Simulation summary

Crystal  Case  Functional  Remark  Result
amorphous SiO₂ surface with an OH density of 4.1 nm⁻²  reaction O-H* + RuCp2 → O-Ru(C5H5)* + CpH (RuCp2 = bis(cyclopentadienyl)ruthenium) at a full inhibitor layer of bis(dimethylamino)dimethylsilane (bound by SiMe2(NMe2)2 + H* → SiC4H12N* + C2H7N; 2.1 per nm²), 1.45 nm² cell  HSE06-D3(BJ)//r2SCAN+rVV10  not checked against measurements; one patch of a glass that a learned potential made; the slab has a lower form  reaction energy from the separated reactants to the adsorbed products 1.32 eV
clean (101̄0) surface of AlN  reaction Si (adatom) + Al (top layer) → Si (top layer) + Al (adatom) (an adatom's exchange into the top layer), 1.23 nm² cell  RPBE//r2SCAN+rVV10  not checked against measurements  ΔrE 0.15 eV
CHC* → CH* + C* on Al/Ir-terminated IrAl(110)  -  RPBE//rev-vdW-DF2  not checked against measurements  reaction energy with each species adsorbed separately 1.08 eV
reaction dmap* + NH3* → Hdmap* + NH2* on Cu(111)  Hdmap: 1-dimethylamino-2-propanol, dmap: 1-dimethylamino-2-propoxide  RPBE//rev-vdW-DF2  not checked against measurements  reaction energy with each species adsorbed separately 0.59 eV
the reaction Al(C2H5)(acac)* → Al(acac)* + C2H5* on Al/Co-terminated CoAl(110)  acac: acetylacetonate  r2SCAN+rVV10//rev-vdW-DF2  this method puts whole depositions too far uphill; the program warned about an electronic state; the slab's lower magnetic state isn't used  reaction energy with each species adsorbed separately 0.14 eV
otherwise H-terminated Si(001)-(2×1) with rebonded SB steps  reaction Ga(CH3)3(g) → Ga(CH3)2* + CH3* (dissociative adsorption) at two neighbouring rebonded atoms at a step's foot (bare Si and bare Si), 4.73 nm² cell  rev-vdW-DF2//r2SCAN+rVV10  not checked against measurements  energy change on going from the separated reactants to the product -2.98 eV
decomposition of C₂H₂* to CHC* + H* on the Al/Ni termination of NiAl(110) in the presence of preadsorbed aluminum (12.8 atoms/nm²)  0.94 nm² cell  optB88-vdW//rev-vdW-DF2  not checked against measurements; an adsorbed state may be short-lived  reaction energy with each species adsorbed separately 0.73 eV
amorphous Si₃N₄ surface with 4.3 NH₂ nm⁻² and 4.3 NH nm⁻²  reaction N-H* + ZrCp(NMe2)3 → N-Zr(NMe2)3* + CpH (ZrCp(NMe2)3 = (cyclopentadienyl)tris(dimethylamido)zirconium), 1.16 nm² cell  HSE06-D3(BJ)//r2SCAN+rVV10  not checked against measurements; includes a surface proton's move; its edge-sharing tetrahedra may be unusually reactive; one patch of a glass that a learned potential made; the slab has a lower form  reaction energy from the separated reactants to the adsorbed products -0.90 eV; reaction energy from the separated reactants to the separated products -0.33 eV; energy cost of desorbing the volatile by-product 0.57 eV
reaction Al(CH₃)₂Cl* + RuCl₂(CO)₃* → Al(CH₃)₂Cl₂* + RuCl(CO)₃* on the Al-terminated RuAl(100) surface  -  RPBE//rev-vdW-DF2  this method puts whole depositions too far uphill  reaction energy with each species adsorbed separately -0.14 eV
bare Mo(110)  reaction AlMe3 → AlMe2* + Me* (AlMe3 = trimethylaluminium), 1.12 nm² cell  r2SCAN+rVV10  not checked against measurements  reaction energy from the separated reactants to the adsorbed products -2.70 eV
amorphous HfO₂ surface with an OH density of 6.7 nm⁻²  reaction [C5H7O2]* + Hf(OtBu)4 → OtBu* + [C5H7O2]Hf(OtBu)3* (Hf(OtBu)4 = tetrakis(tert-butoxo)hafnium) at a full inhibitor layer of acetylacetone (enol) (bound by Hacac + OH* → C5H7O2* + H2O; 3.3 per nm²), less one molecule per cell,, 1.19 nm² cell  optB88-vdW//r2SCAN+rVV10  not checked against measurements; one patch of a glass that a learned potential made  reaction energy from the separated reactants to the adsorbed products -0.26 eV
CH₃C(O)O* + O* → CH₂C(O)O* + OH* step on the (211) surface of Ir  -  RPBE//rev-vdW-DF2  not checked against measurements  reaction energy with each species adsorbed separately 1.13 eV